- SrZrO3 [Pm-3m], on the lattice of SrRuO3: r²SCAN computed band gap Eg 4.19 eV